Within DFT (r2SCAN), CrCuSe4Sn [No. 74] is found to have an energy of formation of -0.57 eV/atom.
Within hybrid DFT (HSE06), AuK2O2Rb3Te [No. 25] is found to have an energy of formation of -1.05 eV/atom.
Within DFT (LDA), Ge3Pd4Pt2 [No. 38] is found to have an energy of formation of -0.50 eV/atom.
Experiment gives La2O3 (P-3m1) a formation enthalpy of -435 kcal/mol (298 K). hexagonal La2O3 [No. 164] was studied in hybrid DFT (HSE06), where its energy of formation equals -3.59 eV/atom.
Fe2Ga3Ir4Pd2Ti4Zn [No. 42] was studied in DFT (PBEsol), where its energy of formation equals -0.67 eV/atom.
In5Pd6Zn [No. 12] was studied in DFT (PBEsol) (remark: doubtful: it relaxed to a cell whose proportions differ from the given one's by over 8%), where its energy of formation equals -0.53 eV/atom.
Within WC, Hg3Zn4Te7 [Cm] (remark: doubtful: it includes the strain energy of another functional's geometry) is found to have an energy of formation of -0.28 eV/atom.
Within SevenNet-l3i5 (machine-learned potential), InAsS3 [Immm] is found to have an energy of formation of -0.03 eV/atom.
In experiments on As2O3 (phase not stated), the formation enthalpy is -156.4 kcal/mol (298 K). As2O3 [No. 4] was studied in DFT (LDA) (remark: doubtful: it includes the strain energy of another functional's geometry), where its energy of formation equals -1.43 eV/atom.
ZnZr5 [No. 123] was studied in DFT (r2SCAN), where its energy of formation equals -0.07 eV/atom.
L12 Ir3Ta was studied in DFT (PBEsol), where its energy of formation equals -0.69 eV/atom.
Within DFT (PBEsol), Rb2IrO2F4 [C2/m] is found to have an energy of formation of -1.82 eV/atom.
Within DFT (LDA), Cr4Ir5V [No. 123] (remark: doubtful: it includes the strain energy of another functional's geometry) is found to have an energy of formation of -0.22 eV/atom.
Ti8Al5Ga [Immm] was studied in hybrid DFT (HSE06), where its energy of formation equals -0.40 eV/atom.
Na4Se4Sn [No. 114] was studied in PBEsol+D3(BJ) (remark: doubtful: it includes the strain energy of another functional's geometry), where its energy of formation equals -0.90 eV/atom.
Within rMS-RPBEl, a sheet of AlOCl [Pca21] (1 layer) (remark: doubtful: it includes the strain energy of another functional's geometry) is found to have an energy of formation of -2.29 eV/atom.
Within hybrid DFT (HSE06), CdGa3Pd8 [No. 1] is found to have an energy of formation of -0.70 eV/atom.
B4FeHf [No. 65] was studied in MACE-MPA-0 (machine-learned potential), where its energy of formation equals -0.68 eV/atom.
BrCl3H4Yb4 [No. 107] was studied in TPSS (remark: doubtful: it includes the strain energy of another functional's geometry), where its energy of formation equals -1.64 eV/atom.
Within DFT (PBEsol), AlIr2SrTa [No. 119] is found to have an energy of formation of -0.55 eV/atom.
N2SSbTi4 [No. 187] was studied in PET-MAD-S 1.6 (machine-learned potential), where its energy of formation equals -1.50 eV/atom.
Within MS0, Co3Fe2Mn2Ni9 [No. 25] (remark: doubtful: it includes the strain energy of another functional's geometry) is found to have an energy of formation of -0.17 eV/atom.
Ga2Nb5W [No. 115] was studied in SevenNet-l3i5 (machine-learned potential), where its energy of formation equals -0.18 eV/atom.
Within vdW-DF, Y8RuIrSe6 [Immm] (remark: doubtful: it includes the strain energy of another functional's geometry) is found to have an energy of formation of -1.55 eV/atom.